Simulation summary

When Cr3 Ir1 N1 (Pm-3m) is calculated with r2SCAN, the N quadrupolar coupling constant C_Q (absolute value) is 0.586 MHz and the N NQR frequency ν_NQR (highest line) is 0.439 MHz.
When ordered Sr0.5Ca0.5Zn (Amm2) is calculated with r2SCAN, the density of states at the Fermi level is 0.77 per eV per atom.